Crystal & Symmetry & System & Theory & Remark & Result \\
\hline
BaAu2Se2 & I4_1/amd & - & hybrid DFT (HSE06) & - & calculated direct gap E_g^dir 2.36 eV; ρ 7.54 g/cm³; energy above the convex hull of competing phases -46 meV per atom \\
alpha-tetraphosphorus pentasulfide & - & - & r²SCAN+rVV10 & - & modulus of elasticity in shear 8 GPa; E-modulus 19 GPa \\
half-Heusler TiPtGe & F-43m & - & hybrid DFT (HSE06) & - & smallest HSE06 direct gap between the first and second conduction bands near the band edge (up to 5 eV) 0.02 eV \\
In3AlP4 & I-42m & temperature: 300, grain: 20 & hybrid DFT (HSE06) & - & lattice thermal conductivity along the c axis at 300 K (BTE, HSE06) 36.72 W/(m·K) \\
Sr2Ga2O5 & Pbca & - & DFT (r2SCAN) & - & ρ 5.08 g/cm³; energy above the convex hull of competing phases -1 meV per atom; cohesion energy 5.20 eV/atom \\
Hg8In & I4/mmm & (001) slab & r²SCAN+rVV10 & perhaps lowered by a distortion & surface energy γ 0.50 J m-2 \\
NbBr2Cl2 & Immm & - & r²SCAN's bands fitted to HSE06's (with spin-orbit coupling) & - & E_CBM − E_VBM of the bands used (HSE06+SOC) 2.01 eV \\
Ba5GeBr4 & I4/m & - & DFT (r2SCAN) & - & rms group velocity of electrons at the Fermi energy 5.33 10⁵ m/s; plasma frequency ω_p along a 2.73 eV; plasma frequency ω_p along b 2.73 eV; plasma frequency for light polarized along c 3.26 eV \\
cadmium hydroxide chloride (Cd(OH)Cl) & P6_3mc & (10-12) slab & r²SCAN+rVV10 & perhaps lowered by a distortion & surface energy γ 0.63 J m-2 \\
IrAl3 & P6_3/mmc & - & DFT (r2SCAN) & - & mean atomic volume 15.3 A^3/atom \\
Ni6ZnSb & Fm-3m & - & DFT (r2SCAN) & - & net magnetic moment μ 0.16 μ_B/atom \\
BaPt2O6 & P-31m & - & hybrid DFT (HSE06) & - & calculated energy gap 0.00 eV \\
TiNiP2 & Pnma & - & DFT (r2SCAN) & - & mean atomic volume 13.2 A^3/atom \\
ordered NiSn0.25Ge0.75 & Imm2 & - & DFT (r2SCAN) & - & rms group velocity of electrons at the Fermi energy 6.14 10⁵ m/s; plasma frequency ω_p along a 7.03 eV; plasma frequency ω_p along b 4.33 eV; plasma frequency for light polarized along c 4.88 eV \\
HfMn & Fd-3m & - & DFT (r2SCAN) & - & ρ 11.03 g/cm³; energy above the convex hull of competing phases 13 meV per atom; cohesion energy 4.93 eV/atom; DOS at the Fermi level 0.72 per eV per atom \\
LaGeH & Pnma & temperature: 300 & Boltzmann equation in r²SCAN & - & r2SCAN BTE mode-averaged phonon linewidth normalized by frequency at 300 K 1.09 %; relative coherence contribution to the lattice thermal conductivity at 300 K (BTE, r2SCAN) 1.04 % \\
ScHfSn & P4/nmm & - & DFT-PBEsol & - & mean atomic volume 22.6 A^3/atom \\
lithium metaborate (LiBO2) & I-42d & (110) slab & r²SCAN+rVV10 & - & surface energy γ 1.08 J m-2 \\
SrGa4Se7 & Pc & (001) slab & r²SCAN+rVV10 & may be polar & surface energy γ 0.47 J m-2 \\
Ti2GeN & P63/mmc & - & DFT (r2SCAN) & - & ρ 5.94 g/cm³; energy above the convex hull of competing phases 24 meV per atom; cohesion energy 5.81 eV/atom; DOS at the Fermi level 0.50 per eV per atom \\
TiGeO4 & P-42_1m & - & hybrid DFT (HSE06) & - & formation enthalpy -2.40 eV/atom \\
Sr2La2Cr3SbO12 & C2/m & (11-3) surface & DFT (r2SCAN) & - & surface energy γ 1.48 J m-2 \\
Ti10Ga3Sb3 & P-62m & - & DFT (r2SCAN) & - & formation enthalpy -0.54 eV/atom \\
ZrSb & P2_13 & - & Ziman's formula (on r²SCAN's electron-phonon coupling, with PBEsol's spin-orbit correction) & - & r2SCAN phonon-limited temperature coefficient of resistivity α at 300 K with any correction for spin-orbit coupling 0.360 % per K \\